Computed values

compound	symmetry	case	theory	remark	result
tetragonal Nb₃Ru₅B₂ (niobium ruthenium boride)	P4/mbm	DFT-r2SCAN optimised crystal structure	PBEsol + Boltzmann transport with a constant relaxation time	the same calculation in r2SCAN missed its lab check on Hall coefficients for a constant mean free path; so anisotropic that a polycrystal's value can lie far from the mean	ordinary low-field Hall coefficient RH for B ∥ a at 295 K (negative for electrons) 0.613 ×10⁻¹⁰ m³/C; low-field ordinary Hall coefficient RH at 295 K for B ∥ c 44.5 ×10⁻¹⁰ m³/C; directional mean of the ordinary Hall coefficient for ωcτ ≪ 1 at 295 K (RH < 0 for electrons) 15.2 ×10⁻¹⁰ m³/C
tetragonal Zr₂Sb (zirconium antimonide)	I4/mmm	DFT-r2SCAN optimised crystal structure	r2SCAN + Boltzmann transport with a constant mean free path	this method missed its lab check; so anisotropic that a polycrystal's value can lie far from the mean	ordinary low-field Hall coefficient RH for B ∥ a at 295 K (negative for electrons) 4.23 ×10⁻¹⁰ m³/C; low-field ordinary Hall coefficient RH at 295 K for B ∥ c 0.591 ×10⁻¹⁰ m³/C; directional mean of the ordinary Hall coefficient for ωcτ ≪ 1 at 295 K (RH < 0 for electrons) 3.02 ×10⁻¹⁰ m³/C
rhombohedral Bi₃Se₄ (bismuth selenide)	R3̄m	DFT-r2SCAN optimised crystal structure	HSE06 + Boltzmann transport with a constant mean free path	the same calculation in r2SCAN missed its lab check; without dispersion, so weakly bound layers or chains may lie too far apart; so anisotropic that a polycrystal's value can lie far from the mean	ordinary low-field Hall coefficient RH for B ∥ a at 295 K (negative for electrons) -8.09 ×10⁻¹⁰ m³/C; low-field ordinary Hall coefficient RH at 295 K for B ∥ c 4.52 ×10⁻¹⁰ m³/C; directional mean of the ordinary Hall coefficient for ωcτ ≪ 1 at 295 K (RH < 0 for electrons) -3.88 ×10⁻¹⁰ m³/C
tetragonal lanthanum platinum borocarbide (LaPt₂B₂C)	I4/mmm	DFT-r2SCAN optimised crystal structure	r2SCAN + Boltzmann transport with a constant relaxation time	this method missed its lab check on Hall coefficients for a constant mean free path	ordinary low-field Hall coefficient RH for B ∥ a at 295 K (negative for electrons) -1.01 ×10⁻¹⁰ m³/C; low-field ordinary Hall coefficient RH at 295 K for B ∥ c -2.46 ×10⁻¹⁰ m³/C; directional mean of the ordinary Hall coefficient for ωcτ ≪ 1 at 295 K (RH < 0 for electrons) -1.50 ×10⁻¹⁰ m³/C
purple plague (AuAl₂)	Fm3̄m	DFT-r2SCAN optimised crystal structure	LAK + Boltzmann transport with a constant mean free path	the same calculation in r2SCAN missed its lab check	295 K ordinary Hall coeff. (low field, − for electrons, + for holes) 1.97 ×10⁻¹⁰ m³/C
cubic LuTl₃ intermetallic	Pm3̄m	-	RPBE + Boltzmann transport with electron-phonon scattering	the same calculation in r2SCAN missed its lab check on Hall coefficients for a constant mean free path	295 K ordinary Hall coeff. (low field, − for electrons, + for holes) -1.58 ×10⁻¹⁰ m³/C; phonon-limited Hall mobility μH at 295 K 6.8 cm²/(V s)
Nb3Rh	Pm-3n	r2SCAN structure	r2SCAN + Boltzmann transport with a constant mean free path	this method missed its lab check; the bands' parts of the mean Hall coefficient nearly cancel, so unequal scattering could change even its sign	295 K ordinary Hall coeff. (low field, − for electrons, + for holes) 0.607 ×10⁻¹⁰ m³/C
hexagonal SrPd₅ intermetallic	P6/mmm	DFT-r2SCAN optimised crystal structure	r2SCAN + spin-orbit coupling + Boltzmann transport with a constant relaxation time	the same calculation in r2SCAN missed its lab check on Hall coefficients for a constant mean free path; the mean Hall coefficient's sign depends on the scattering that is assumed	ordinary low-field Hall coefficient RH for B ∥ a at 295 K (negative for electrons) -1.17 ×10⁻¹⁰ m³/C; low-field ordinary Hall coefficient RH at 295 K for B ∥ c 0.692 ×10⁻¹⁰ m³/C; directional mean of the ordinary Hall coefficient for ωcτ ≪ 1 at 295 K (RH < 0 for electrons) -0.548 ×10⁻¹⁰ m³/C
orthorhombic BaPb intermetallic	Cmcm	r²SCAN geometry, c < a < b setting	LAK + Boltzmann transport with a constant mean free path	the same calculation in r2SCAN missed its lab check; a component's sign depends on the scattering that is assumed; so anisotropic that a polycrystal's value can lie far from the mean	ordinary low-field Hall coefficient RH for B ∥ a at 295 K (negative for electrons) -44.3 ×10⁻¹⁰ m³/C; low-field ordinary Hall constant at 295 K for a field applied along the b direction (positive if hole-like) 10.7 ×10⁻¹⁰ m³/C; low-field ordinary Hall coefficient RH at 295 K for B ∥ c -36.0 ×10⁻¹⁰ m³/C; directional mean of the ordinary Hall coefficient for ωcτ ≪ 1 at 295 K (RH < 0 for electrons) -23.2 ×10⁻¹⁰ m³/C
hexagonal LaPdP (lanthanum palladium phosphide)	P6₃/mmc	DFT-r2SCAN optimised crystal structure	r2SCAN + Boltzmann transport with a constant relaxation time	this method missed its lab check on Hall coefficients for a constant mean free path; the mean Hall coefficient's sign depends on the scattering that is assumed; so anisotropic that a polycrystal's value can lie far from the mean	ordinary low-field Hall coefficient RH for B ∥ a at 295 K (negative for electrons) 32.0 ×10⁻¹⁰ m³/C; low-field ordinary Hall coefficient RH at 295 K for B ∥ c 42.2 ×10⁻¹⁰ m³/C; directional mean of the ordinary Hall coefficient for ωcτ ≪ 1 at 295 K (RH < 0 for electrons) 35.4 ×10⁻¹⁰ m³/C
Heusler Pd₂ZrAl	Fm3̄m	DFT-r2SCAN optimised crystal structure	LAK + Boltzmann transport with a constant mean free path	the same calculation in r2SCAN missed its lab check; the lattice has imaginary phonons at 295 K in one or more functionals	295 K ordinary Hall coeff. (low field, − for electrons, + for holes) 0.050 ×10⁻¹⁰ m³/C
rhombohedral ScRh₃Si₇ (scandium rhodium silicide)	R3̄c	DFT-r2SCAN optimised crystal structure	r2SCAN + spin-orbit coupling + Boltzmann transport with a constant mean free path	the same calculation in r2SCAN missed its lab check; the mean Hall coefficient's sign depends on the scattering that is assumed; so anisotropic that a polycrystal's value can lie far from the mean	ordinary low-field Hall coefficient RH for B ∥ a at 295 K (negative for electrons) -18.4 ×10⁻¹⁰ m³/C; low-field ordinary Hall coefficient RH at 295 K for B ∥ c -22.0 ×10⁻¹⁰ m³/C; directional mean of the ordinary Hall coefficient for ωcτ ≪ 1 at 295 K (RH < 0 for electrons) -19.6 ×10⁻¹⁰ m³/C
tetragonal La₇Ni₁₆ intermetallic	I4̄2m	DFT-r2SCAN optimised crystal structure	PBEsol + Boltzmann transport with a constant relaxation time	the same calculation in r2SCAN missed its lab check on Hall coefficients for a constant mean free path	ordinary low-field Hall coefficient RH for B ∥ a at 295 K (negative for electrons) 8.10 ×10⁻¹⁰ m³/C; low-field ordinary Hall coefficient RH at 295 K for B ∥ c 4.01 ×10⁻¹⁰ m³/C; directional mean of the ordinary Hall coefficient for ωcτ ≪ 1 at 295 K (RH < 0 for electrons) 6.74 ×10⁻¹⁰ m³/C
Nb5Ga4	P63/mcm	r2SCAN structure	LAK + Boltzmann transport with a constant relaxation time	the same calculation in r2SCAN missed its lab check on Hall coefficients for a constant mean free path; the mean Hall coefficient's sign depends on the scattering that is assumed	ordinary low-field Hall coefficient RH for B ∥ a at 295 K (negative for electrons) 5.45 ×10⁻¹⁰ m³/C; low-field ordinary Hall coefficient RH at 295 K for B ∥ c -12.8 ×10⁻¹⁰ m³/C; directional mean of the ordinary Hall coefficient for ωcτ ≪ 1 at 295 K (RH < 0 for electrons) -0.647 ×10⁻¹⁰ m³/C
tetragonal Mo₅As₄ (molybdenum arsenide)	I4/m	DFT-r2SCAN optimised crystal structure	LAK + Boltzmann transport with a constant mean free path	the same calculation in r2SCAN missed its lab check; a component's sign depends on the scattering that is assumed; so anisotropic that a polycrystal's value can lie far from the mean	ordinary low-field Hall coefficient RH for B ∥ a at 295 K (negative for electrons) -3.03 ×10⁻¹⁰ m³/C; low-field ordinary Hall coefficient RH at 295 K for B ∥ c 5.39 ×10⁻¹⁰ m³/C; directional mean of the ordinary Hall coefficient for ωcτ ≪ 1 at 295 K (RH < 0 for electrons) -0.219 ×10⁻¹⁰ m³/C
hexagonal Zr₅Sn₃C (zirconium tin carbide)	P6₃/mcm	DFT-r2SCAN optimised crystal structure	r2SCAN + spin-orbit coupling + Boltzmann transport with a constant mean free path	the same calculation in r2SCAN missed its lab check; so anisotropic that a polycrystal's value can lie far from the mean	ordinary low-field Hall coefficient RH for B ∥ a at 295 K (negative for electrons) -2.06 ×10⁻¹⁰ m³/C; low-field ordinary Hall coefficient RH at 295 K for B ∥ c -7.97 ×10⁻¹⁰ m³/C; directional mean of the ordinary Hall coefficient for ωcτ ≪ 1 at 295 K (RH < 0 for electrons) -4.03 ×10⁻¹⁰ m³/C
orthorhombic ScPtSi (scandium platinum silicide)	Pnma	r²SCAN geometry, b < a < c setting	r2SCAN + Boltzmann transport with a constant relaxation time	this method missed its lab check on Hall coefficients for a constant mean free path; so anisotropic that a polycrystal's value can lie far from the mean	ordinary low-field Hall coefficient RH for B ∥ a at 295 K (negative for electrons) 5.68 ×10⁻¹⁰ m³/C; low-field ordinary Hall constant at 295 K for a field applied along the b direction (positive if hole-like) 1.22 ×10⁻¹⁰ m³/C; low-field ordinary Hall coefficient RH at 295 K for B ∥ c 2.72 ×10⁻¹⁰ m³/C; directional mean of the ordinary Hall coefficient for ωcτ ≪ 1 at 295 K (RH < 0 for electrons) 3.21 ×10⁻¹⁰ m³/C
orthorhombic Sr₃Al₂Si₂ (strontium aluminum silicide)	Immm	structure optimized with r2SCAN, axes chosen so that c > b > a	r2SCAN + spin-orbit coupling + Boltzmann transport with a constant mean free path	the same calculation in r2SCAN missed its lab check; a component's sign depends on the scattering that is assumed; so anisotropic that a polycrystal's value can lie far from the mean	ordinary low-field Hall coefficient RH for B ∥ a at 295 K (negative for electrons) 0.231 ×10⁻¹⁰ m³/C; low-field ordinary Hall constant at 295 K for a field applied along the b direction (positive if hole-like) -1.39 ×10⁻¹⁰ m³/C; low-field ordinary Hall coefficient RH at 295 K for B ∥ c 4.83 ×10⁻¹⁰ m³/C; directional mean of the ordinary Hall coefficient for ωcτ ≪ 1 at 295 K (RH < 0 for electrons) 1.23 ×10⁻¹⁰ m³/C
orthorhombic YVB₄ (yttrium vanadium boride)	Pbam	r²SCAN geometry, c < a < b setting	LAK + Boltzmann transport with a constant relaxation time	the same calculation in r2SCAN missed its lab check on Hall coefficients for a constant mean free path; so anisotropic that a polycrystal's value can lie far from the mean	ordinary low-field Hall coefficient RH for B ∥ a at 295 K (negative for electrons) -29.3 ×10⁻¹⁰ m³/C; low-field ordinary Hall constant at 295 K for a field applied along the b direction (positive if hole-like) -22.7 ×10⁻¹⁰ m³/C; low-field ordinary Hall coefficient RH at 295 K for B ∥ c 12.5 ×10⁻¹⁰ m³/C; directional mean of the ordinary Hall coefficient for ωcτ ≪ 1 at 295 K (RH < 0 for electrons) -13.2 ×10⁻¹⁰ m³/C
orthorhombic Mo₃NiB₃ (molybdenum nickel boride)	Cmcm	structure optimized with r2SCAN, axes chosen so that c > b > a	HSE06 + Boltzmann transport with a constant mean free path	the same calculation in r2SCAN missed its lab check	ordinary low-field Hall coefficient RH for B ∥ a at 295 K (negative for electrons) -3.73 ×10⁻¹⁰ m³/C; low-field ordinary Hall constant at 295 K for a field applied along the b direction (positive if hole-like) -0.977 ×10⁻¹⁰ m³/C; low-field ordinary Hall coefficient RH at 295 K for B ∥ c -3.21 ×10⁻¹⁰ m³/C; directional mean of the ordinary Hall coefficient for ωcτ ≪ 1 at 295 K (RH < 0 for electrons) -2.64 ×10⁻¹⁰ m³/C
orthorhombic LuB₂C	Pbam	r²SCAN geometry, c < a < b setting	LAK + Boltzmann transport with a constant mean free path	the same calculation in r2SCAN missed its lab check; so anisotropic that a polycrystal's value can lie far from the mean	ordinary low-field Hall coefficient RH for B ∥ a at 295 K (negative for electrons) -1.47 ×10⁻¹⁰ m³/C; low-field ordinary Hall constant at 295 K for a field applied along the b direction (positive if hole-like) -0.267 ×10⁻¹⁰ m³/C; low-field ordinary Hall coefficient RH at 295 K for B ∥ c 0.521 ×10⁻¹⁰ m³/C; directional mean of the ordinary Hall coefficient for ωcτ ≪ 1 at 295 K (RH < 0 for electrons) -0.406 ×10⁻¹⁰ m³/C
hexagonal SrNi₂Ge (strontium nickel germanide)	P6₃/mmc	DFT-r2SCAN optimised crystal structure	r2SCAN + spin-orbit coupling + Boltzmann transport with a constant relaxation time	the same calculation in r2SCAN missed its lab check on Hall coefficients for a constant mean free path; so anisotropic that a polycrystal's value can lie far from the mean	ordinary low-field Hall coefficient RH for B ∥ a at 295 K (negative for electrons) -0.958 ×10⁻¹⁰ m³/C; low-field ordinary Hall coefficient RH at 295 K for B ∥ c 0.902 ×10⁻¹⁰ m³/C; directional mean of the ordinary Hall coefficient for ωcτ ≪ 1 at 295 K (RH < 0 for electrons) -0.338 ×10⁻¹⁰ m³/C
tetragonal CaAu₄Cd₂ intermetallic	I4/mmm	DFT-r2SCAN optimised crystal structure	LAK + Boltzmann transport with a constant relaxation time	the same calculation in r2SCAN missed its lab check on Hall coefficients for a constant mean free path; a component's sign depends on the scattering that is assumed	ordinary low-field Hall coefficient RH for B ∥ a at 295 K (negative for electrons) 2.11 ×10⁻¹⁰ m³/C; low-field ordinary Hall coefficient RH at 295 K for B ∥ c 4.39 ×10⁻¹⁰ m³/C; directional mean of the ordinary Hall coefficient for ωcτ ≪ 1 at 295 K (RH < 0 for electrons) 2.87 ×10⁻¹⁰ m³/C